Simulation summary

Q: What does DFT-HSE06 give for C_O–S_O in monoclinic HfO2 (charge +1, spin 1/2, on the O site with 3 Hf at a mean 2.08 Å and the O site with 3 Hf at a mean 2.08 Å, about C1 symmetry, nucleus: O with 3 Hf at 2.04 to 2.27 Å, 2.71 Å from the atom with the most spin)?
A: The ¹⁷O isotropic hyperfine coupling constant is -7.13 MHz, the ¹⁷O dipolar hyperfine coupling T (A∥ = a_iso + 2T) is -5.25 MHz, the ¹⁷O quadrupole coupling constant is 1.04 MHz, the EFG asymmetry parameter η is 0.34, the atomic spin population (Voronoi partitioning) is 0.035 electrons and the s-projected spin magnetization within the atom's PAW sphere is 0.001 electrons.